DFT results

IrO₂–SiGe(001) interface / DFT-r2SCAN / interface energy per unit area -3.68 J m-2
Sr–CdS(0001̄) interface / DFT-r2SCAN / interface energy per unit area -4.73 J m-2
CoAl–diamond(001) interface / DFT-r2SCAN / interface energy per unit area 4.43 J m-2
Pt₅Ga₃–4H-SiC(0001̄) interface / DFT-r2SCAN / interface energy per unit area 0.81 J m-2
Rh2Si on Si(001), with segregated La / DFT-r2SCAN / interface energy per unit area -0.03 J m-2
LaSn₃–3C-SiC(001) interface / DFT-r2SCAN / interface energy per unit area 1.68 J m-2
ScRh₃–Ga₂AsSb(110) interface / DFT-r2SCAN / interface energy per unit area -0.07 J m-2
CaMg₂–GaN(101̄0) interface / DFT-r2SCAN / interface energy per unit area -0.16 J m-2
RhTe₂–GaN(101̄0) interface / DFT-r2SCAN / interface energy per unit area 1.62 J m-2
Be–SiGe(001) interface / DFT-r2SCAN / interface energy per unit area 1.61 J m-2
Pd₃B–SiGe(110) interface / DFT-r2SCAN / interface energy per unit area -0.48 J m-2
Mo2C on AlP(001) / DFT-r2SCAN / interface energy per unit area 1.50 J m-2
TaSi2 on Si(001), with segregated B / DFT-r2SCAN / interface energy per unit area 1.63 J m-2
HfC–O-terminated diamond(001) interface / DFT-r2SCAN / interface energy per unit area -0.60 J m-2
Zr5Si3 on Si(110), with segregated Al / DFT-r2SCAN / interface energy per unit area 0.75 J m-2
VSn₂–AlGaN₂(0001̄) interface / DFT-r2SCAN / interface energy per unit area 1.64 J m-2